| Formula | Symmetry | Case | Functional | Remark | Result |
|---|---|---|---|---|---|
| Ba1 O3 Sn2 | C2/c | +1.5% shear strain between [001] and [010] | r2SCAN | - | strain energy 0.282 meV atom⁻¹; τ_shear 0.291 GPa |
| Se1 Si1 Zr3 | Cmcm | +2.4% biaxial strain in the (001) plane, other dimensions held | r2SCAN | without LO-TO splitting | maximum zone-center phonon frequency (no LO-TO splitting) 335 1/cm |
| Al5 As1 Sb4 | R3m | - | LDA | - | CBM effective mass 0.13 m_0 |
| Ga5 In1 Sb6 | R3 | +1% biaxial strain in the (0001) plane | r2SCAN | - | out-of-plane strain normal to (0001) -0.355 % |
| Ta2HfMoP4 | P3m1 | - | PBEsol | - | average volume per atom 15.6 Å^3/atom |
| zinc-blende nickel mononitride | - | - | r2SCAN | - | average volume per atom 9.8 Å^3/atom |
| Be1 In2 N4 Si1 | I-42m | - | PBEsol | - | elastic constant C13 135.4 GPa; elastic constant C33 265.7 GPa; elastic constant C44 109.6 GPa; Hill-averaged Poisson ratio 0.286; longitudinal sound velocity vl (polycrystalline) 6.987 km/s; isotropic aggregate VS 3.827 km/s |
| La6 O4 Pb1 Sn1 | Cmmm | - | PBEsol | doubtful: the cell and its end members may not have kept one structure | mixing enthalpy with respect to I4/mmm La3SnO2 and I4/mmm La3PbO2 0.027 meV atom⁻¹ |
| Mg1 O1 Y3 | Pmmm | - | PBEsol | - | lowest zone-centre optic mode frequency (negative when imaginary) 102.0 1/cm; electron-phonon interaction constant lambda 0.391; electron mean free path at 300 K 4.921 nm |
| Si2 Sn1 | P3m1 | - | r2SCAN | - | calculated band gap 0.35 eV |
| Cl5 Co1 F1 Sn1 | P1 | at 0.5 GPa | PBEsol | - | lowest zone-centre optic mode frequency (negative when imaginary) 80.20 1/cm |
| Cu1 N1 Pd1 Sr2 | P4/mmm | - | PET-MAD-S 1.6 (machine-learned potential) | - | ΔHf -0.52 eV/atom |